Calculated properties

At the DFT-HSE06 level, the (100) surface plane of PbSn$_2$Te$_3$ (Immm, no. 71) (t$_{film}$ = 6.7 Å) (remark: doubtful) shows a work function of 4.41 eV.
At the DFT-PBEsol level, the (111) surface plane of Rb$_2$RuI$_6$ (Fm$\bar{3}$m, no. 225) (t$_{film}$ = 19.1 Å) shows a work function of 5.28 eV.
According to SOGGA, the (100) surface plane of Ta$_4$AlSi (I422, no. 97) (t$_{film}$ = 6.2 Å) has a work function of 3.92 eV.
According to optB88-vdW, a (001) film of Ti4CSb2 (about 14 Å thick (on the ordered crystal's own axes), with Hf for the outermost Ti) has a work function of 3.73 eV.
At the DFT-r2SCAN level, the (001) surface plane of CoCu$_2$Al$_4$ (C2/m, no. 12) (t$_{film}$ = 8.0 Å) shows a work function of 4.03 eV.
According to DFT-r2SCAN, the (110) surface of LaYAg2 (Fm-3m) (5.2 Å film) has a work function of 2.95 eV.
At the rVV10 level, a sheet of KOsOCl4 (C2/m) (1 layer) shows a work function of 6.91 eV.
According to DFT (LDA), the (001) surface of Ru2CoAl2 (I4/mmm) (21.1 Å film) has a work function of 3.40 eV.